the titanium-containing Σ = 13 (510)[001] symmetrical tilt boundary in body-centred cubic Mo (occupying Mo lattice sites, 1.32 solutes per nm²) was studied in LAK + Landauer transport (remark: the same calculation in r2SCAN missed its lab check on pure metals' clean boundaries; may not be converged), where its excess specific resistance relative to the clean boundary equals 0.063 fΩ m², its resistance-area product equals 0.688 fΩ m², its ⟨R⟩, average electron reflection probability equals 45.1 % and its conductance per area from the Landauer formula equals 0.6551 ×10¹⁵ S/m².

the hcp Ru (10-11)[1-210] symmetrical tilt grain boundary containing H (interstitial site, solute coverage 1.52 atoms/nm²) was studied in r2SCAN + Landauer transport (remark: this method missed its lab check on pure metals' clean boundaries), where its excess specific resistance relative to the clean boundary equals 0.013 fΩ m², its resistance-area product equals 0.296 fΩ m², its ⟨R⟩, average electron reflection probability equals 32.5 % and its conductance per area from the Landauer formula equals 1.096 ×10¹⁵ S/m².

Within LAK + Landauer transport, Al at the Σ9 (221)[1-10] symmetric tilt grain boundary in fcc Ir (substituting for Ir, 1.13 solute atoms per nm²) (remark: the same calculation in r2SCAN missed its lab check on pure metals' clean boundaries; may not be converged) is found to have an excess specific resistance relative to the clean boundary of 0.088 fΩ m², a resistance-area product of 0.763 fΩ m², a ⟨R⟩, average electron reflection probability of 59.5 % and a conductance per area from the Landauer formula of 0.7799 ×10¹⁵ S/m².

Within PBEsol + Landauer transport, Zn on the Al site at the Σ3 (112)[1-10] symmetric tilt grain boundary of CsCl-type NiAl (with 2.49 solute atoms per square nanometre) (remark: the same calculation in r2SCAN missed its lab check on pure metals' clean boundaries; may not be converged) is found to have an excess specific resistance relative to the clean boundary of 0.014 fΩ m², a resistance-area product of 0.295 fΩ m², a ⟨R⟩, average electron reflection probability of 23.6 % and a conductance per area from the Landauer formula of 0.8022 ×10¹⁵ S/m².